Simulation summary

At the PBEsol level, MgPdF4 (space group Cmmm) shows an energy of formation of -2.2 eV per atom.

At the r2SCAN-L level, orthorhombic Nb3GaN (space group Cmcm) shows a volume of 15 Å³ per atom.

At the PBEsol level, a neutral Ge vacancy (site 1 of 2) in Al2Ge2O7 (space group P21/m) (44-atom cell) shows a net spin moment of the cell of 0.000 μB and a largest spin moment on one atom of 0.658 μB.

At the r2SCAN level, hexagonal Mg3Y3RhPd2 (space group P-62m) shows a density of states within about 0.2 eV of the Fermi level of 0.686 states/eV per atom.

At the BEEF-vdW level, Au substituting for Pd in CaMgPd2Ga2 (space group P-3m1) (1 in 12) shows a density of states within about 0.4 eV of the Fermi level of 0.422 states/eV per atom.

At the r2SCAN+D3(BJ) level, As substituting for S (site 4 of 5) in trigonal ordered HfSnS2.5Se1.5 (space group P3m1) (1 out of 15) (remark: doubtful: the moment doesn't fit the electron count, so bands are partly filled on this k-mesh) shows a net spin moment of the cell of 0.750 μB and a largest spin moment on one atom of 0.126 μB.

At the PET-MAD-S 1.6 (machine-learned potential) level, Cd substituting for Zr (15-fold site) in D88 Zr5Si3 (1 out of 20) shows a substitution energy of 1.9 eV.

According to MS-B86bl, Y substituting for Zr (next to 12 Cr, 3 Ta and 1 Zr) in monoclinic Zr3TaCr8 (space group Cm) (1 out of 9) has a density of states within about 0.4 eV of the Fermi level of 0.763 states/eV per atom.

According to SevenNet-0 (machine-learned potential), a neutral V-on-Ti antisite in CrTiVSe4 (space group P1) (35-atom cell, from the pure elements) has a defect formation energy of 1.2 eV.

According to HSE06, hexagonal TiAuAl(11-20) surface (space group P-6m2) (10.9 Å thick film) has a computed band gap of 0.0 eV.

According to r2SCAN, laurionite-type SrHOI(010) surface (4.2 Å thick film) has an electron affinity of 1.6 eV.

According to PBEsol, rhombohedral Sc4PdNi3 (space group R-3m) has a density of states within about 0.4 eV of the Fermi level of 0.689 states/eV per atom.

At the HSE06 level, Ca substituting for K in tetragonal K2MgSnTe4 (space group I-42m) (1 out of 8) shows a computed widest gap near the Fermi level of 1.388 eV and a computed gap between filled and empty levels of 0.000 eV.

According to r2SCAN, triclinic ScIn5Sb2Te4 (space group P1) has an energy of formation of -0.5 eV per atom.

According to r2SCAN, monoclinic BaScCuSe3 (space group P2_1/m) has a hole mass (harmonic mean over directions) of 0.733 m_e.

According to DD-PBE0, rhombohedral Al2B4N5As (space group R3) has a computed widest gap near the Fermi level of 4.591 eV and a computed gap between filled and empty levels of 4.591 eV.

According to r2SCAN, hexagonal CaCu2Zn3 (space group P6/mmm) has a lattice constant a of 5.244 Å and a lattice constant c of 4.057 Å.

According to SevenNet-0 (machine-learned potential), orthorhombic TiVO4(110) surface (space group C222_1) (4.6 Å thick film) has a surface energy of 0.5 J/m².

At the PBEsol+DMFT level, hexagonal TiO (space group P-62m) shows a largest lasting moment of a d shell in the paramagnet of 0.069 μB and a largest instantaneous moment of a d shell of 1.477 μB.

At the LDA level, cubic CmPd3(111) surface (space group Pm-3m) (4.7 Å thick film) (remark: not the ground state) shows a net moment of 1.8 μB per atom.

At the HSE06 level, the (100) surface of In5PAs2Sb2 (space group Imm2) (8.8 Å film) shows a computed smallest direct gap of 1.468 eV.

According to HISS, monoclinic Rb3BAs2(110) surface (space group C2/c) (13.0 Å thick film) has an electron affinity of 1.3 eV.

At the PBEsol level, a neutral native Ge interstitial in orthorhombic La2Al2Ge (space group Cmcm) (simulation box of 30 atoms) shows a density of states within about 0.4 eV of the Fermi level of 0.609 states/eV per atom.

At the SevenNet-0 (machine-learned potential) level, the neutral Pd vacancy (site 2 of 3) in monoclinic Pd5CuGa6 (space group C2/m) (vs. pure elements, 36 atoms/cell) (remark: doubtful: it relaxed to a cell whose proportions differ from the given one's by over 8%) shows a defect formation energy of 0.9 eV.

At the PBEsol level, tetragonal Nb3Mo (space group P4/mmm) shows a density of states within about 0.4 eV of the Fermi level of 1.095 states/eV per atom.

At the r2SCAN+SOC level, the neutral N vacancy (site 2 of 4) in trigonal In3N2P (space group P3m1) (simulation box of 36 atoms) shows a density of states within about 0.4 eV of the Fermi level of 0.132 states/eV per atom.

At the PBEsol level, the (11-20) surface of DyCd2 (space group P6/mmm) (7.4 Å film) shows a net moment of 1.7 μB per atom.

According to HISS, rhombohedral ordered Ga0.5Al0.5Bi(11-20) surface (space group R3m) (6.7 Å thick film) has an ionization potential of 4.7 eV.

According to PBEsol, a neutral interstitial B atom in orthorhombic Mg2PtPd3 (space group Cmmm) (simulation box of 36 atoms) has a density of states within about 0.4 eV of the Fermi level of 0.445 states/eV per atom.

According to LDA, Ba substituting for Cs in CsCl2 (space group I4/mmm) (1 in 10) has a net spin moment of the cell of 1 μB and a largest spin moment on one atom of 0.451 μB.

At the HSE06 level, a (10-10) film of Be2Re (about 11 Å thick, with Zn for the outermost Be) shows a work function of 4.5 eV.

At the MACE-MPA-0 (machine-learned potential) level, triclinic ZnCo3Te4O12 (space group P-1) (remark: not the ground state) shows a transverse speed of sound in a polycrystal of 2.519 km/s and an elastic Debye temperature of 359.9 K.